Computed values

With GAM, we obtain for Cu3Au-type Mn₃Ge a volume of 14.9 Å³ per atom.

Calculations on IrCo₂Cu₂Al [Imm2] with r2SCAN+rVV10 yield a spin polarisation of the electronic states near the Fermi level of -53.22 % and a largest on-site spin moment of 1.931 Bohr magnetons.

With r2SCAN, we obtain for Sn₃Ge₂Si₇ [P3m1] (+2% biaxial strain in the (11-20) plane, other dimensions held) a ⟨dNN⟩ of 2.463 Å, a smallest first-neighbour distance of silicon of 2.374 Å and a d_max from Si to its first coordination shell of 2.650 Å.

With MS-B86bl, we obtain for W2Sn3S3Se7 [P3m1] a near-Fermi-level density of states (DOS, window half-width ≈ 0.4 eV) of 0.264 states/eV per atom.

With r2SCAN+D3(BJ), we obtain for Ag₂HfCl₆ [R-3] a hole effective mass mh* harmonically averaged over directions of 2.256 mₑ, a GH of 7.80 GPa, an aggregate Young's modulus Y (VRH) of 21.13 GPa, a C11 of 34.99 GPa and a C12 of 22.57 GPa.

Calculations on Mg₂La₂Sb₂N [I4/mmm] with r2SCAN yield an incompressibility of 64 GPa.

With HSE06, we obtain for ZnGa2O4 [Cmcm] a computed E_gap of 3.63 eV.

With PET-OMAD-S+D3(BJ) (machine-learned potential), we obtain for C₈H₆I₄ [P-1] (at 4.5 GPa) a volume of 12.8 Å³ per atom.

Calculations on Ge₂N₂O [Cmc2₁] (+2% uniaxial strain along [010], other dimensions held) with LDA (remark: doubtful) yield a hole effective mass mh* harmonically averaged over directions of 1.741 mₑ.

With PBEsol+SOC, we obtain for Mn₂C [I4/mcm] a near-Fermi-level density of states (DOS, window half-width ≈ 0.2 eV) of 1.323 states/eV per atom, a largest on-site spin moment of 0.650 Bohr magnetons and a maximum absolute local orbital moment of 0.005 Bohr magnetons.

Calculations on Sc₃TeS₂ [P-3m1] (at 3 GPa) with r2SCAN+rVV10 yield a near-Fermi-level density of states (DOS, window half-width ≈ 0.4 eV) of 0.546 states/eV per atom.

With SCAN, we obtain for LaSbO4 [I41/a] a computed smallest direct gap of 3.406 eV.

With r2SCAN, we obtain for MnGe [P6/mmm] a theoretical density of 6.970 g/cm³, a ⟨dNN⟩ of 2.519 Å, a lattice parameter a of 5.074 Å, a c of 4.089 Å and an avg. NN distance at the Mn site (10 neighbors) of 2.528 Å.

With PBEsol, we obtain for LuAu2 [P6/mmm] (+3.6% uniaxial strain along [0001], other dimensions held) (remark: without LO-TO splitting) an ω_max(Γ) of 154 cm^-1.

With PBEsol, we obtain for Ga4Al2N3AsP2 [R3] (+1.6% biaxial strain in the (0001) plane) a near-Fermi-level density of states (DOS, window half-width ≈ 0.4 eV) of 0.085 states/eV per atom, a strain energy of 5.518 meV/atom and a mean in-plane stress σ∥ (positive = tensile) of 3.495 GPa.

Calculations on Si₂H₂Cl₄ [P2₁/c] with r2SCAN (remark: doubtful: it includes the strain energy of another functional's geometry) yield a ΔEf of -0.87 eV atom⁻¹.

With MS2, we obtain for TiHg [P4/nmm] (remark: doubtful: it includes the strain energy of another functional's geometry) a ΔEf of -0.11 eV atom⁻¹.

With r2SCAN, we obtain for CdGaAlSe₂TeS [P1] (remark: doubtful) a hole effective mass mh* harmonically averaged over directions of 0.538 mₑ.

With PBEsol, we obtain for TlGaO₂ [Ima2] a CBM effective mass of 0.47 mₑ.

With r2SCAN, we obtain for W2Co3Ag3 [Amm2] a d_max from Co to its first coordination shell of 2.919 Å.

Calculations on Pt2Al [Pnma] (+2.4% biaxial strain in the (010) plane) with PBEsol yield a volume of 14.7 Å³ per atom.

Calculations on Zr3TaSe8 [P-3m1] with r2SCAN+rVV10 yield a theoretical density of 6.072 g/cm³, a ⟨dNN⟩ of 2.669 Å, a lattice parameter a of 3.719 Å, a c of 24.80 Å and an avg. NN distance at the Zr site (6 neighbors) of 2.679 Å.

Calculations on SbSe2 [C2/m] with r2SCAN50 yield a computed smallest direct gap of 3.345 eV.

Calculations on Sr₂FeTaO₆ [P4/mmm] with r2SCAN yield a lattice parameter a of 3.961 Å, a c of 8.100 Å, a theoretical density of 6.638 g/cm³, a ⟨dNN⟩ of 2.108 Å, a smallest first-neighbour distance of oxygen of 1.957 Å and a d_max from O to its first coordination shell of 2.093 Å.

Calculations on Cd₃Zn₅S₄Se₄ [P3m1] with LDA yield a hole effective mass mh* harmonically averaged over directions of 0.331 mₑ.

Calculations on AgNaAl₂Te₄ [I-4] with AM05 yield a CBM effective mass of 0.16 mₑ.

With HSE06, we obtain for Y₄STe₅ [C2/m] a computed E_gap of 0.00 eV.

With SevenNet-0 (machine-learned potential), we obtain for GdCuOSe [P4/nmm] a volume of 17.0 Å³ per atom.

With PBEsol, we obtain for Sr₂AgO₂I [R-3m] a CBM effective mass of 0.54 mₑ.

With r2SCAN, we obtain for TaCr₂MnO₈ [Cm] a volume of 11.6 Å³ per atom.

Calculations on Na₃NbS₂Se₂ [Cmm2] with PBEsol yield a GH of 3.43 GPa, an aggregate Young's modulus Y (VRH) of 9.04 GPa, an isotropic Poisson ratio (VRH) of 0.319, a polycrystalline P-wave velocity of 2.623 km s⁻¹ and a polycrystalline shear wave velocity of 1.353 km s⁻¹.

Calculations on Ca₂BiTaO₆ [Fm-3m] with r2SCAN yield a hole effective mass mh* harmonically averaged over directions of 0.344 mₑ.